Calculated properties

r2SCAN run on wurtzite BeO (P6₃mc, No. 186), H atom occupying an O lattice site, q = -1, H displaced from the lattice site on relaxation, similar to a vacancy–interstitial complex finished: distance r(H–Be) to the 5th nearest Be (counting atoms neighbouring H or its site before relaxation) = 2.93 Å, stretching constant k(H–Be) for the 5th nearest Be among atoms neighboring H or its starting site = 0.1 eV/Å²